{"formula": "Au2 Be1 F1 H1 O4", "sg": "P2_1/m, monoclinic", "xc": "r2SCAN+rVV10", "bulk modulus [GPa]": 89}
{"formula": "(113) Al1 Co1 Ga4 Ti1 surface", "sg": "P4/mmm, tetragonal", "case": "without spin polarization", "xc": "r2SCAN+rVV10", "surface energy [J/m²]": 1.50}
{"formula": "Gd1 Lu1 O3", "sg": "Pnma, orthorhombic", "xc": "r2SCAN meta-GGA", "volume [Å³ per atom]": 13.7}
{"formula": "B1 Mn8 Pt7", "sg": "I4/mmm, tetragonal", "xc": "r2SCAN meta-GGA", "volume [Å³ per atom]": 14.3}
{"formula": "In1 Mg11 S8 Se4", "sg": "P1, triclinic", "xc": "r2SCANh", "theoretical band gap with spin-orbit coupling [eV]": 1.63, "energy above competing phases [meV/atom]": 74}
{"formula": "Li1 Nb8 O10", "sg": "Pmm2, orthorhombic", "xc": "r2SCAN meta-GGA", "density [g/cm³]": 6.74, "energy above competing phases [meV/atom]": 58, "cohesive energy [eV/atom]": 6.63, "states at Fermi level [per eV per atom]": 0.23}
{"formula": "Cd1 Ga2 P4 Si1", "sg": "Pmn2_1, orthorhombic", "xc": "r2SCAN+rVV10", "formation energy [eV per atom]": -0.38}
{"formula": "O12 Ru2 Sr7", "sg": "Pbam, orthorhombic", "case": "face: (2 0 3)", "xc": "PBEsol, with faces that a learned potential relaxed and DFT didn't", "formation energy of a 5 nm particle, from slabs that a learned potential relaxed and DFT didn't [eV per atom]": -2.174}
{"formula": "(11-20) Pb2 Sc1 surface", "sg": "P6_222, hexagonal", "xc": "r2SCAN meta-GGA", "work function [eV]": 3.76}
{"formula": "MoTe5O18", "sg": "Pc", "xc": "r2SCAN+rVV10", "density [g/cm³]": 6.19, "energy above competing phases [meV/atom]": 5, "cohesive energy [eV/atom]": 4.09}
{"formula": "Hf6 In3 N4", "sg": "P-6m2, hexagonal", "xc": "r2SCAN meta-GGA", "density [g/cm³]": 11.81, "energy above competing phases [meV/atom]": 145, "cohesive energy [eV/atom]": 6.12, "states at Fermi level [per eV per atom]": 0.34}
{"formula": "ordered Sn0.25Ge0.25Si0.5As", "sg": "C2/m, monoclinic", "xc": "HSE06 hybrid DFT", "theoretical band gap [eV]": 0.20}
{"formula": "(100) K1 Li1 O1 surface", "sg": "Cmce, orthorhombic", "xc": "HSE06, as a correction to r2SCAN", "ionisation energy by HSE06 at the most stable face [eV]": 2.40, "electron affinity by HSE06 [eV]": -1.60}
{"formula": "N3 Pt2 Ti4", "sg": "P-3m1, trigonal", "xc": "r2SCAN meta-GGA", "bulk modulus [GPa]": 246}
{"formula": "As1 Ba5 Mo4 O20", "sg": "P-1, triclinic", "xc": "r2SCAN+U", "shear modulus [GPa]": 25, "Young's modulus [GPa]": 65}
{"formula": "Cu2Mg11Zn15Te27", "sg": "R3m", "xc": "r2SCAN meta-GGA", "magnetic moment [μB per atom]": 0.00}